triclinic AsHf2S7TiZr (space group P1), middle pair by r2SCAN+D3(BJ) (remark: doubtful) -> pair interaction energy (negative = attractive) -0.188 eV
hexagonal Au3Cu2Zn3 (space group P-62m), palladium replacing gold, 1 in 9 by PET-OMat-S (machine-learned potential) -> ΔE_sub -0.51 eV